Calculated properties

* RaSr2Hg6As6 (P-31m), on the lattice of RaSr2Cd6As6: HSE06 calculated energy band gap 0.00 eV
* Bi3Cd4Cs (P4/mmm, No. 123): optB86b-vdW calculated energy band gap 0.00 eV
* Mn2BaPSb (I4mm, No. 107), spins alternating (100) planes: r2SCAN calculated energy band gap 0.00 eV
* AuBe5-type Ni5U, +3% biaxial strain in the (111) plane: r2SCAN+SOC calculated energy band gap 0.00 eV